First-principles data

Calculations on gaseous WCl5(NH2) (name: amidopentachlorotungsten) with ωB97M-V//ωB97X-D3(BJ) yield a Cl 3p share of the orbital emptied by vertical ionization of 48 %, a N 2p share of the orbital emptied by vertical ionization of 48 %, a W 5d share of the orbital emptied by vertical ionization of 4 % and a root-mean-square radius of the orbital emptied by vertical ionization of 2.2 Å. Calculations on gaseous GaCl2(OH) (name: dichloro(hydroxo)gallium) with ωB97M-V//ωB97X-D3(BJ) yield a Cl 3p share of the orbital emptied by vertical ionization of 98 % and a root-mean-square radius of the orbital emptied by vertical ionization of 2.1 Å. With ωB97M-V//ωB97X-D3(BJ), we obtain for gaseous NiCl2(NCMe) (name: (acetonitrile)dichloronickel) a Cl 3p share of the orbital emptied by vertical ionization of 75 %, a Ni 3d share of the orbital emptied by vertical ionization of 25 % and a root-mean-square radius of the orbital emptied by vertical ionization of 2.1 Å. Calculations on gaseous RuOCl4 (name: tetrachlorooxoruthenium) with ωB97M-V//ωB97X-D3(BJ) yield a Cl 3p share of the orbital emptied by vertical ionization of 100 % and a root-mean-square radius of the orbital emptied by vertical ionization of 2.4 Å. Calculations on gaseous B(SiMe3)Cl2 (name: dichloro(trimethylsilyl)borane) with ωB97M-V//ωB97X-D3(BJ) yield a Cl 3p share of the orbital emptied by vertical ionization of 34 %, a Si 3p share of the orbital emptied by vertical ionization of 22 %, a C 2p share of the orbital emptied by vertical ionization of 13 %, a B 2p share of the orbital emptied by vertical ionization of 12 %, a B 2s share of the orbital emptied by vertical ionization of 8 % and a H 1s share of the orbital emptied by vertical ionization of 5 %. With ωB97M-V//ωB97X-D3(BJ), we obtain for gaseous SbCl5 (name: antimony pentachloride) a Cl 3p share of the orbital emptied by vertical ionization of 100 % and a root-mean-square radius of the orbital emptied by vertical ionization of 2.4 Å. Calculations on gaseous BCl2(OEt) (name: dichloro(ethoxy)borane) with ωB97M-V//ωB97X-D3(BJ) yield a Cl 3p share of the orbital emptied by vertical ionization of 56 %, a O 2p share of the orbital emptied by vertical ionization of 28 %, a C 2p share of the orbital emptied by vertical ionization of 11 % and a root-mean-square radius of the orbital emptied by vertical ionization of 2.1 Å. Calculations on gaseous TaCl5 (name: tantalum pentachloride) with ωB97M-V//ωB97X-D3(BJ) yield a Cl 3p share of the orbital emptied by vertical ionization of 99 % and a root-mean-square radius of the orbital emptied by vertical ionization of 2.2 Å. Calculations on gaseous HfCl3(OCH2CF3) (name: trichloro(2,2,2-trifluoroethoxo)hafnium) with ωB97M-V//ωB97X-D3(BJ) yield a Cl 3p share of the orbital emptied by vertical ionization of 49 %, a O 2p share of the orbital emptied by vertical ionization of 39 %, a H 1s share of the orbital emptied by vertical ionization of 7 % and a root-mean-square radius of the orbital emptied by vertical ionization of 2.4 Å. With ωB97M-V//ωB97X-D3(BJ), we obtain for gaseous IrF2Cl2 (name: dichlorodifluoroiridium) (remark: spin-contaminated) a Cl 3p share of the orbital emptied by vertical ionization of 76 %, a Ir 5d share of the orbital emptied by vertical ionization of 24 % and a root-mean-square radius of the orbital emptied by vertical ionization of 1.7 Å. With ωB97M-V//ωB97X-D3(BJ), we obtain for gaseous WF4Cl2 (name: dichlorotetrafluorotungsten) a Cl 3p share of the orbital emptied by vertical ionization of 87 %, a F 2p share of the orbital emptied by vertical ionization of 9 % and a root-mean-square radius of the orbital emptied by vertical ionization of 1.4 Å. Calculations on gaseous CuCl(N2) (name: chloro(dinitrogen)copper) with ωB97M-V//ωB97X-D3(BJ) yield a Cl 3p share of the orbital emptied by vertical ionization of 71 %, a Cu 3d share of the orbital emptied by vertical ionization of 26 % and a root-mean-square radius of the orbital emptied by vertical ionization of 1.5 Å. With ωB97M-V//ωB97X-D3(BJ), we obtain for gaseous AsCl2(NCO) (name: dichloro(isocyanato)arsine) a Cl 3p share of the orbital emptied by vertical ionization of 55 %, a As 4p share of the orbital emptied by vertical ionization of 23 %, a As 4s share of the orbital emptied by vertical ionization of 16 % and a root-mean-square radius of the orbital emptied by vertical ionization of 2.0 Å. Calculations on gaseous CoOCl2 (name: dichlorooxocobalt) with ωB97M-V//ωB97X-D3(BJ) yield a Cl 3p share of the orbital emptied by vertical ionization of 80 %, a O 2p share of the orbital emptied by vertical ionization of 14 %, a Co 3d share of the orbital emptied by vertical ionization of 6 % and a root-mean-square radius of the orbital emptied by vertical ionization of 2.2 Å. With ωB97M-V//ωB97X-D3(BJ), we obtain for gaseous InCl3(NH3) (name: amminetrichloroindium) a Cl 3p share of the orbital emptied by vertical ionization of 99 % and a root-mean-square radius of the orbital emptied by vertical ionization of 2.3 Å. With ωB97M-V//ωB97X-D3(BJ), we obtain for gaseous NCl2Br (name: bromodichloroamine) a Cl 3p share of the orbital emptied by vertical ionization of 35 %, a N 2p share of the orbital emptied by vertical ionization of 34 %, a Br 4p share of the orbital emptied by vertical ionization of 23 %, a N 2s share of the orbital emptied by vertical ionization of 7 % and a root-mean-square radius of the orbital emptied by vertical ionization of 1.8 Å.